{"compound": "bcc molybdenum", "method": "DFT-PBE", "mean density of states in a window of roughly ±0.4 eV centred on E_F [states/eV per atom]": 0.651}
{"compound": "WMo3Se3Te5", "space_group": "#6", "system": "neutral tellurium vacancy (VTe) (site 3 of 5), 24-atom host supercell", "method": "DFT-PBE", "mean density of states in a window of roughly ±0.4 eV centred on E_F [states/eV per atom]": 0.408}
{"compound": "Ir2PtNiSi4", "space_group": "Pm", "system": "Au substituting for Ir (next to 2 Ir, 2 Ni and 6 Si), 1 in 8", "method": "DFT-PBEsol", "mean density of states in a window of roughly ±0.4 eV centred on E_F [states/eV per atom]": 0.241}
{"compound": "Si2CGe", "space_group": "#156", "system": "boron at the carbon position (BC) (site 2 of 2), with 25% boron", "method": "DFT (LDA)", "mean density of states in a window of roughly ±0.4 eV centred on E_F [states/eV per atom]": 0.169}
{"compound": "MoRuAl4", "space_group": "#65", "method": "DFT-PBE", "mean density of states in a window of roughly ±0.4 eV centred on E_F [states/eV per atom]": 0.839}
{"compound": "O3-NaTiO2", "system": "neutral titanium vacancy (VTi), 28-atom host supercell", "method": "PW91", "mean density of states in a window of roughly ±0.4 eV centred on E_F [states/eV per atom]": 0.275, "spin polarization near the Fermi level [%]": 50.14, "maximum local spin moment [μB]": 0.404}
{"compound": "Mo4FeCoB4", "space_group": "#83", "method": "DFT-PBEsol", "mean density of states in a window of roughly ±0.4 eV centred on E_F [states/eV per atom]": 0.648, "spin polarization near the Fermi level [%]": -12.38, "maximum local spin moment [μB]": 1.804}
{"compound": "Ti2CN", "space_group": "#123", "system": "neutral carbon vacancy (VC), 32-atom host supercell", "method": "DFT-PBE", "mean density of states in a window of roughly ±0.4 eV centred on E_F [states/eV per atom]": 0.331}
{"compound": "TaNbC2", "space_group": "#166", "system": "neutral tantalum vacancy (VTa), 28-atom host supercell", "method": "r2SCAN+SOC", "mean density of states in a window of roughly ±0.4 eV centred on E_F [states/eV per atom]": 0.270}
{"compound": "LiRhAl2", "space_group": "#225", "method": "vdW-DF-cx", "mean density of states in a window of roughly ±0.4 eV centred on E_F [states/eV per atom]": 0.372}
{"compound": "indium", "space_group": "#229", "system": "substitutional cadmium atom (CdIn), 1/32 substitution", "method": "BLYP", "remark": "doubtful", "mean density of states in a window of roughly ±0.4 eV centred on E_F [states/eV per atom]": 0.525}
{"compound": "AlGa3As4", "space_group": "#221", "system": "mercury at the aluminum position (HgAl), 1/4 substitution", "method": "DFT-PBE", "mean density of states in a window of roughly ±0.4 eV centred on E_F [states/eV per atom]": 0.493}